Relaxed structures from a DFT study of interstitial Zn at the Ga core of the perfect 60° dislocation in GaAs (F-43m)

They can include metastable forms and reference structures, such as a clean host or a free molecule. Learned potentials proposed many of the starting structures, and made any amorphous part.

The defect in the dipole's cell (As288Ga288Zn), relaxed in r2SCAN:
577
Lattice="18.9511 -19.7375 -0.8986 22.6495 19.7375 0.508 0 0 16.0337" pbc="T T T"
As 24.803 -0.425 -0.215
Ga 27.033 0.491 -0.225
As 23.002 -3.708 0.015
Ga 18.329 -2.881 0
Ga 25.301 -2.859 0.024
Zn 30.838 -0.712 -0.016
Ga 23.175 -6.17 0.143
As 16.095 -3.758 0.086
As 20.657 -16.857 0.206
Ga 23.035 -16.023 0.205
As 23.194 -13.556 0.235
As 25.607 -10.27 0.232
Ga 20.927 -9.452 0.222
As 20.87 -6.992 0.164
As 27.95 -6.908 0.21
Ga 16.263 -6.198 0.223
As 30.33 -3.341 0.178
Ga 16.141 -16.027 0.259
As 16.282 -13.577 0.323
Ga 25.557 -12.763 0.252
Ga 18.585 -12.738 0.263
As 18.624 -10.284 0.265
Ga 27.953 -9.434 0.272
Ga 30.302 -6.007 0.274
Ga 14.064 -9.488 0.384
As 14.008 -7.065 0.389
Ga 11.645 -3.022 0.415
As 11.139 -0.647 0.386
As 11.781 -10.3 0.509
Ga 33.029 -2.713 0.49
Ga 9.474 -6.373 0.62
As 7.162 -7.052 0.725
As 9.472 -3.99 0.743
As 40.457 -0.436 0.656
As 33.602 -0.276 0.686
Ga 36.017 0.456 0.654
As 36.482 2.879 0.828
Ga 5.175 -2.857 0.874
Ga 1.222 0.444 1.044
Ga 32.108 3.943 1.022
Ga 34.435 7.03 0.958
As 5.717 -0.441 1.071
Ga 8.141 0.33 1.066
As 8.826 2.745 1.138
As 32.122 6.337 1.059
As 29.882 3.081 1.193
Ga 29.812 10.278 1.166
Ga 11.357 3.451 1.267
As 11.315 6.006 1.252
Ga 13.65 6.926 1.33
Ga 27.554 7.081 1.259
As 13.657 9.451 1.277
As 27.518 9.499 1.266
Ga 16.004 10.27 1.349
Ga 25.334 13.588 1.341
Ga 25.433 3.743 1.434
As 18.402 6.153 1.413
As 25.306 6.189 1.366
Ga 20.708 6.982 1.411
As 20.669 9.444 1.379
Ga 22.973 10.281 1.355
As 23.029 12.738 1.379
As 16.071 12.759 1.351
Ga 18.433 13.556 1.393
As 25.509 16.04 1.417
As 14.442 -0.546 1.546
As 16.247 2.835 1.467
As 23.198 2.862 1.52
Ga 18.549 3.686 1.499
As 18.638 16.02 1.451
Ga 21.014 16.866 1.46
Ga 16.669 0.386 1.673
Ga 23.598 0.422 1.749
As 21.346 -0.441 1.759
Ga 30.255 0.772 1.848
As 28.146 -0.329 1.893
As 19.51 -3.719 2.027
Ga 21.783 -2.881 1.991
As 26.579 -3.659 2.069
Ga 14.929 -2.932 2.072
Ga 28.898 -2.718 2.133
Ga 19.547 -16.02 2.218
Ga 22.042 -12.733 2.24
As 22.091 -10.269 2.229
Ga 24.42 -9.453 2.226
As 17.416 -7.017 2.227
As 24.381 -6.979 2.164
Ga 19.693 -6.173 2.16
Ga 26.703 -6.133 2.194
As 17.212 -16.879 2.252
As 19.713 -13.563 2.26
Ga 15.178 -12.734 2.341
As 29.117 -10.311 2.296
Ga 17.48 -9.463 2.275
As 31.478 -6.874 2.315
As 15.197 -10.3 2.373
Ga 12.868 -6.27 2.41
Ga 33.862 -6.124 2.448
As 12.748 -3.857 2.398
Ga 10.636 -9.528 2.536
As 34.045 -3.639 2.524
As 10.612 -7.129 2.596
Ga 36.483 -2.858 2.565
As 37.011 -0.432 2.67
Ga 39.386 0.424 2.668
Ga 32.51 0.712 2.744
Ga 6.075 -6.21 2.754
Ga 8.464 -3.096 2.789
As 6.162 -3.778 2.853
Ga 35.453 3.777 2.854
As 35.537 6.201 2.938
As 2.287 -0.415 3.043
As 33.165 3.061 2.978
As 9.053 -0.729 3.092
Ga 4.662 0.437 3.075
As 5.213 2.866 3.105
Ga 7.658 3.622 3.137
Ga 30.985 7.104 3.088
As 30.962 9.508 3.145
Ga 28.753 3.894 3.193
As 7.762 6.115 3.162
As 28.705 6.305 3.242
Ga 10.14 6.894 3.235
As 12.666 2.706 3.31
Ga 12.486 10.324 3.26
Ga 26.392 10.307 3.287
As 26.426 12.742 3.329
Ga 13.145 0.234 3.428
Ga 14.985 3.637 3.428
As 14.876 6.125 3.358
As 21.877 6.161 3.422
Ga 17.204 6.966 3.403
Ga 24.155 7.009 3.372
As 17.18 9.445 3.363
As 24.111 9.457 3.353
Ga 19.51 10.263 3.382
As 19.576 12.729 3.396
Ga 21.905 13.564 3.393
Ga 24.442 16.89 3.437
As 19.757 2.859 3.531
As 26.575 2.93 3.455
Ga 22.03 3.705 3.509
As 22.107 16.022 3.456
As 17.889 -0.446 3.726
Ga 20.147 0.411 3.724
As 24.75 -0.434 3.821
Ga 26.947 0.516 3.806
As 23.001 -3.712 4.026
Ga 18.329 -2.881 4.01
Ga 25.301 -2.863 4.032
As 16.096 -3.757 4.095
As 20.654 -16.857 4.215
Ga 23.033 -16.023 4.213
As 23.193 -13.556 4.243
As 25.607 -10.271 4.24
Ga 20.925 -9.454 4.231
As 20.868 -6.994 4.173
As 27.955 -6.913 4.217
Ga 16.265 -6.197 4.232
Ga 23.172 -6.173 4.152
As 30.327 -3.417 4.188
Ga 16.127 -16.036 4.269
As 16.276 -13.583 4.331
Ga 25.556 -12.763 4.261
Ga 18.58 -12.742 4.271
As 18.621 -10.287 4.274
Ga 27.952 -9.433 4.281
Ga 30.293 -5.972 4.284
Ga 14.067 -9.484 4.392
As 14.01 -7.062 4.397
Ga 11.646 -3.023 4.423
As 11.14 -0.648 4.394
As 11.784 -10.293 4.517
Ga 32.874 -2.721 4.499
Ga 9.475 -6.374 4.628
As 7.162 -7.054 4.732
As 40.447 -0.436 4.666
As 33.525 -0.312 4.691
Ga 35.931 0.443 4.674
As 9.472 -3.991 4.751
As 36.465 2.866 4.836
Ga 5.177 -2.857 4.882
Ga 32.134 3.966 5.012
Ga 34.442 7.039 4.964
As 5.721 -0.441 5.079
Ga 8.144 0.33 5.074
Ga 1.216 0.444 5.052
As 8.827 2.744 5.146
As 32.13 6.355 5.067
As 29.889 3.138 5.185
Ga 29.814 10.275 5.173
Ga 11.357 3.452 5.275
As 11.315 6.005 5.26
Ga 13.65 6.926 5.338
Ga 27.558 7.074 5.264
As 13.657 9.45 5.286
As 27.521 9.494 5.274
Ga 25.429 3.756 5.446
As 18.402 6.153 5.422
As 25.304 6.198 5.378
Ga 20.707 6.982 5.42
As 20.669 9.443 5.388
Ga 16.003 10.273 5.357
Ga 22.973 10.281 5.364
As 23.03 12.737 5.388
As 16.067 12.762 5.36
Ga 18.429 13.557 5.402
Ga 25.335 13.588 5.35
As 25.511 16.039 5.426
As 16.247 2.836 5.477
As 23.197 2.865 5.534
Ga 18.548 3.687 5.51
As 18.637 16.02 5.465
Ga 21.011 16.866 5.471
As 14.441 -0.545 5.555
Ga 16.668 0.386 5.683
As 21.331 -0.442 5.781
As 28.252 -0.347 5.804
Ga 23.577 0.425 5.779
As 19.511 -3.719 6.037
Ga 21.783 -2.881 6.001
Ga 30.264 0.902 5.997
As 26.595 -3.65 6.075
Ga 14.929 -2.931 6.081
Ga 28.938 -2.756 6.126
Ga 19.543 -16.021 6.226
Ga 22.042 -12.733 6.248
As 22.092 -10.267 6.237
Ga 24.422 -9.451 6.234
As 17.416 -7.016 6.236
As 24.385 -6.975 6.171
Ga 19.693 -6.173 6.169
Ga 26.71 -6.13 6.196
As 17.206 -16.881 6.26
As 19.712 -13.563 6.268
Ga 15.179 -12.733 6.35
As 29.118 -10.313 6.303
Ga 17.481 -9.462 6.283
As 31.474 -6.879 6.314
As 15.197 -10.299 6.381
Ga 12.869 -6.269 6.419
As 12.748 -3.856 6.407
Ga 10.638 -9.525 6.545
Ga 33.853 -6.118 6.457
As 34.017 -3.634 6.502
As 10.613 -7.127 6.605
Ga 36.457 -2.859 6.568
As 36.982 -0.43 6.673
Ga 39.367 0.422 6.675
Ga 32.562 0.717 6.731
Ga 6.076 -6.211 6.761
Ga 8.464 -3.097 6.798
As 6.163 -3.779 6.861
Ga 35.458 3.783 6.861
As 35.538 6.206 6.947
As 2.292 -0.416 7.045
As 33.169 3.072 6.98
As 9.053 -0.73 7.101
Ga 4.666 0.437 7.08
As 5.214 2.866 7.113
Ga 7.659 3.622 7.145
Ga 30.994 7.111 7.098
Ga 28.758 3.909 7.209
As 7.762 6.115 7.17
Ga 10.14 6.894 7.244
As 30.964 9.512 7.155
As 12.665 2.706 7.319
As 28.713 6.315 7.255
Ga 12.485 10.326 7.268
Ga 26.394 10.303 7.295
As 26.427 12.739 7.338
Ga 13.144 0.234 7.437
Ga 14.983 3.638 7.437
As 14.875 6.125 7.367
As 21.877 6.163 7.432
Ga 17.203 6.966 7.411
Ga 24.155 7.012 7.385
As 17.179 9.443 7.37
As 24.11 9.46 7.363
Ga 19.509 10.262 7.391
As 19.576 12.727 7.403
Ga 21.905 13.563 7.401
Ga 24.444 16.89 7.445
As 19.756 2.86 7.542
As 26.592 2.922 7.452
Ga 22.03 3.708 7.519
As 22.11 16.02 7.462
As 17.882 -0.447 7.739
Ga 20.136 0.413 7.74
As 24.818 -0.424 7.808
Ga 27.041 0.509 7.761
As 23.009 -3.705 8.033
Ga 18.328 -2.88 8.018
Ga 25.313 -2.862 8.036
As 16.095 -3.757 8.104
As 20.656 -16.857 8.22
Ga 23.034 -16.023 8.22
As 25.607 -10.271 8.248
Ga 20.927 -9.451 8.239
As 20.871 -6.991 8.181
As 27.956 -6.914 8.224
Ga 16.264 -6.197 8.24
Ga 23.177 -6.168 8.159
As 30.333 -3.427 8.201
Ga 16.127 -16.035 8.277
As 16.277 -13.581 8.339
As 23.193 -13.556 8.251
Ga 25.557 -12.763 8.268
Ga 18.581 -12.74 8.28
As 18.623 -10.285 8.282
Ga 27.952 -9.434 8.288
Ga 30.297 -5.982 8.287
Ga 14.067 -9.484 8.401
As 14.009 -7.062 8.406
Ga 11.645 -3.022 8.432
As 11.139 -0.647 8.403
As 11.784 -10.294 8.526
Ga 32.876 -2.734 8.497
Ga 9.474 -6.373 8.637
As 7.162 -7.053 8.742
As 40.461 -0.44 8.656
As 33.5 -0.311 8.708
Ga 35.922 0.447 8.686
As 9.472 -3.99 8.76
As 36.463 2.87 8.846
Ga 5.178 -2.858 8.89
Ga 32.139 3.96 9.02
Ga 34.443 7.038 8.974
As 5.721 -0.441 9.087
Ga 8.143 0.33 9.083
Ga 1.225 0.444 9.052
As 32.131 6.35 9.077
As 8.826 2.744 9.155
As 29.906 3.101 9.192
Ga 29.813 10.277 9.182
Ga 11.357 3.452 9.284
As 11.315 6.005 9.269
Ga 13.649 6.927 9.346
Ga 27.56 7.073 9.276
As 13.655 9.45 9.293
As 27.521 9.493 9.285
As 18.4 6.154 9.431
As 25.31 6.19 9.384
Ga 20.706 6.983 9.429
As 20.668 9.444 9.396
Ga 16.002 10.27 9.364
Ga 22.973 10.282 9.374
As 23.03 12.738 9.397
As 16.067 12.757 9.361
Ga 18.428 13.554 9.407
Ga 25.335 13.588 9.358
As 25.512 16.039 9.433
As 16.246 2.836 9.486
As 23.206 2.864 9.537
Ga 18.547 3.688 9.518
Ga 25.443 3.746 9.451
As 18.634 16.017 9.459
Ga 21.01 16.863 9.473
As 14.438 -0.545 9.565
Ga 16.663 0.387 9.694
As 21.353 -0.438 9.777
As 28.271 -0.349 9.819
Ga 23.609 0.425 9.764
As 19.513 -3.716 10.044
Ga 21.786 -2.879 10.006
As 26.6 -3.65 10.083
Ga 14.929 -2.931 10.09
Ga 28.945 -2.761 10.136
Ga 30.281 0.891 10.11
Ga 19.549 -16.019 10.232
As 22.094 -10.266 10.245
Ga 24.423 -9.449 10.242
As 17.418 -7.015 10.244
As 24.387 -6.973 10.179
Ga 19.695 -6.171 10.177
Ga 26.712 -6.13 10.203
As 17.214 -16.879 10.265
As 19.715 -13.561 10.276
Ga 22.044 -12.731 10.256
As 29.118 -10.313 10.311
Ga 17.483 -9.46 10.291
As 31.475 -6.88 10.322
Ga 15.182 -12.73 10.359
As 15.199 -10.297 10.39
Ga 12.868 -6.269 10.428
As 12.748 -3.857 10.416
Ga 33.857 -6.129 10.459
As 34.031 -3.648 10.495
Ga 10.637 -9.526 10.554
As 10.612 -7.128 10.614
Ga 36.472 -2.866 10.569
As 37.033 -0.442 10.648
Ga 39.4 0.423 10.664
Ga 6.075 -6.21 10.771
Ga 8.463 -3.097 10.807
Ga 32.606 0.726 10.778
As 6.162 -3.778 10.87
Ga 35.466 3.788 10.872
As 33.175 3.086 10.998
As 35.54 6.21 10.958
As 9.052 -0.729 11.11
As 2.29 -0.415 11.053
Ga 4.664 0.437 11.088
As 5.213 2.866 11.12
Ga 30.993 7.11 11.105
Ga 7.659 3.622 11.153
Ga 28.774 3.888 11.224
As 7.762 6.115 11.178
As 30.963 9.512 11.163
As 12.665 2.706 11.328
As 28.718 6.3 11.262
Ga 10.14 6.894 11.252
Ga 12.485 10.325 11.275
Ga 26.392 10.306 11.302
As 26.426 12.741 11.346
Ga 13.142 0.234 11.447
Ga 14.982 3.638 11.446
As 14.875 6.126 11.375
As 21.878 6.161 11.438
Ga 17.203 6.967 11.42
Ga 24.157 7.006 11.391
As 17.178 9.444 11.378
As 24.111 9.456 11.37
Ga 19.508 10.263 11.399
As 19.575 12.728 11.409
Ga 21.905 13.564 11.409
As 19.76 2.86 11.547
As 26.597 2.917 11.461
Ga 22.034 3.705 11.525
As 22.109 16.022 11.467
Ga 24.444 16.891 11.451
As 17.89 -0.445 11.742
Ga 20.148 0.412 11.739
As 24.806 -0.43 11.812
Ga 27.024 0.501 11.765
As 23.005 -3.707 12.039
Ga 18.33 -2.88 12.026
Ga 25.307 -2.865 12.039
As 16.096 -3.756 12.112
As 20.658 -16.856 12.228
Ga 23.036 -16.022 12.228
Ga 20.927 -9.451 12.247
As 20.871 -6.991 12.189
As 27.958 -6.911 12.232
Ga 16.265 -6.196 12.248
Ga 23.176 -6.169 12.167
As 30.341 -3.42 12.211
Ga 16.138 -16.031 12.285
As 16.281 -13.579 12.347
As 23.195 -13.555 12.259
Ga 25.558 -12.762 12.277
Ga 18.585 -12.739 12.288
As 18.624 -10.284 12.291
As 25.608 -10.27 12.256
Ga 27.953 -9.433 12.296
Ga 30.299 -5.979 12.292
Ga 14.068 -9.484 12.409
As 14.01 -7.062 12.414
Ga 11.645 -3.022 12.441
As 11.138 -0.648 12.413
As 11.784 -10.293 12.536
Ga 32.905 -2.752 12.491
Ga 9.474 -6.374 12.645
As 33.654 -0.362 12.655
As 40.461 -0.436 12.667
Ga 36.028 0.439 12.667
As 7.161 -7.054 12.75
As 9.471 -3.991 12.769
Ga 5.175 -2.857 12.899
As 36.48 2.871 12.851
Ga 32.128 3.975 13.028
Ga 34.443 7.039 12.985
As 5.718 -0.44 13.096
Ga 8.141 0.33 13.092
Ga 1.225 0.445 13.062
As 32.127 6.361 13.09
As 8.826 2.745 13.164
As 29.896 3.119 13.243
Ga 29.812 10.275 13.191
Ga 11.356 3.452 13.293
As 11.315 6.006 13.277
Ga 27.558 7.071 13.28
As 13.656 9.451 13.301
As 27.52 9.492 13.288
As 18.401 6.153 13.438
As 25.309 6.186 13.391
Ga 13.649 6.927 13.355
Ga 20.708 6.982 13.436
As 20.668 9.444 13.404
Ga 16.003 10.271 13.374
Ga 22.973 10.281 13.381
As 23.029 12.738 13.404
As 16.068 12.759 13.371
Ga 18.431 13.554 13.416
Ga 25.333 13.589 13.366
As 25.509 16.041 13.442
As 16.247 2.836 13.493
As 23.206 2.862 13.544
Ga 18.549 3.687 13.525
Ga 25.445 3.74 13.463
As 18.643 16.017 13.465
Ga 21.017 16.866 13.481
As 14.442 -0.545 13.571
Ga 16.668 0.386 13.698
As 21.35 -0.44 13.783
As 28.264 -0.332 13.823
Ga 23.604 0.423 13.774
Ga 30.358 0.829 13.896
Ga 21.785 -2.88 14.015
As 19.512 -3.718 14.052
As 26.578 -3.653 14.092
Ga 14.929 -2.931 14.098
Ga 28.902 -2.744 14.106
Ga 19.552 -16.019 14.242
As 24.385 -6.975 14.188
Ga 19.694 -6.172 14.185
Ga 26.71 -6.131 14.209
As 17.218 -16.877 14.276
As 19.716 -13.561 14.285
Ga 22.045 -12.731 14.264
As 22.094 -10.266 14.254
As 29.118 -10.311 14.32
Ga 17.481 -9.462 14.3
Ga 24.423 -9.45 14.25
As 17.417 -7.016 14.253
As 31.481 -6.872 14.327
Ga 15.18 -12.734 14.367
As 15.197 -10.3 14.398
Ga 12.869 -6.269 14.436
As 12.748 -3.856 14.424
Ga 33.865 -6.129 14.474
As 34.051 -3.644 14.501
Ga 10.637 -9.526 14.564
As 10.612 -7.128 14.622
Ga 36.493 -2.862 14.577
Ga 32.737 0.712 14.637
As 37.044 -0.439 14.677
Ga 39.408 0.425 14.685
Ga 6.075 -6.21 14.779
Ga 8.463 -3.097 14.815
As 6.161 -3.778 14.878
Ga 35.464 3.777 14.878
As 33.161 3.083 14.999
As 35.538 6.201 14.965
As 9.052 -0.729 15.118
As 2.287 -0.414 15.065
Ga 4.662 0.438 15.098
As 5.213 2.866 15.13
Ga 30.984 7.11 15.121
Ga 7.658 3.622 15.162
As 7.762 6.116 15.187
As 30.963 9.512 15.173
As 12.666 2.706 15.335
Ga 28.757 3.906 15.267
As 28.704 6.314 15.273
Ga 10.14 6.894 15.261
Ga 12.486 10.324 15.286
Ga 26.393 10.304 15.308
As 14.876 6.125 15.383
As 21.878 6.16 15.446
Ga 17.204 6.966 15.428
Ga 24.157 7.006 15.398
As 17.179 9.444 15.388
As 24.111 9.456 15.377
Ga 19.509 10.263 15.408
As 19.575 12.729 15.42
As 26.426 12.74 15.353
Ga 21.905 13.565 15.418
Ga 13.145 0.234 15.454
As 26.59 2.91 15.475
Ga 14.984 3.637 15.453
Ga 22.032 3.704 15.531
As 22.107 16.023 15.479
Ga 24.443 16.891 15.462
As 19.758 2.858 15.554
As 17.889 -0.447 15.75
Ga 20.147 0.411 15.746
